Al7P5As2 (space group Cm), neutral Al vacancy (site 1 of 7), 42-atom cell | DD-PBE0 | M_tot per cell 3 μB | largest local magnetic moment (spin contribution) 0.262 μB
Nb3W3Mo2 (space group Immm), (010) surface, 9.0 Å film | DFT-r2SCAN | computed E_gap 0.0 eV